When InZr3F15 in R-3c is calculated with r2SCAN, the mean on-site force constant Φii of In is 333 N/m, the mean on-site force constant Φii of Zr is 415 N/m and the mean on-site force constant Φii of F is 132 N/m.

When Ba2Se3 in C2/m is calculated with r²SCAN+rVV10, the mean on-site force constant Φii of Ba is 65 N/m and the mean on-site force constant Φii of Se is 64 N/m.

When Ba2GaSnP in P21/m is calculated with r²SCAN+rVV10, the mean on-site force constant Φii of Ba is 59 N/m, the mean on-site force constant Φii of Ga is 107 N/m, the mean on-site force constant Φii of Sn is 73 N/m and the mean on-site force constant Φii of P is 105 N/m.

When PbO in Pnma is calculated with r²SCAN+rVV10, the mean on-site force constant Φii of Pb is 136 N/m and the mean on-site force constant Φii of O is 108 N/m.

When Na5Tm4Si4O16F in I-4 is calculated with r2SCAN, the mean on-site force constant Φii of Na is 51 N/m, the mean on-site force constant Φii of Tm is 254 N/m, the mean on-site force constant Φii of Si is 768 N/m, the mean on-site force constant Φii of O is 285 N/m and the mean on-site force constant Φii of F is 93 N/m.

We ran r²SCAN+U on NiCoMnF6 in P4_2nm and found that its mean on-site force constant Φii of Ni is 228 N/m, its mean on-site force constant Φii of Co is 205 N/m, its mean on-site force constant Φii of Mn is 173 N/m and its mean on-site force constant Φii of F is 113 N/m.

When MgHg2S3 in Cmc2_1 is calculated with r²SCAN+rVV10, the mean on-site force constant Φii of Mg is 112 N/m, the mean on-site force constant Φii of Hg is 70 N/m and the mean on-site force constant Φii of S is 120 N/m.

When Ba3Fe2WO9 in P-3m1 is calculated with r²SCAN+U, the mean on-site force constant Φii of Ba is 123 N/m, the mean on-site force constant Φii of Fe is 212 N/m, the mean on-site force constant Φii of W is 587 N/m and the mean on-site force constant Φii of O is 174 N/m.